Computed values

DFT (PBEsol) gives rhombohedral Cd<sub>3</sub>Be<sub>2</sub>Se<sub>4</sub>Te [#160] (+1% uniaxial strain along [0001]) a volume of 24.6 A^3/atom.
DFT-LDA gives a sheet of InSiTe<sub>3</sub> (+1.5% biaxial strain in its plane) a theoretical direct gap E<sub>g</sub>,dir of 0.885 eV.
PET-OMAD-S+D3(BJ) (machine-learned potential) gives a sheet of WMoS3Te (+3.2% biaxial strain in its plane) an E(ε) − E(0) of 27.34 meV/atom and an average in-plane stress (tensile positive) of 4.359 N/m.
DFT (PBEsol) gives orthorhombic BeHg<sub>3</sub>SeTe<sub>3</sub> [#38] a bulk modulus B of 47 GPa.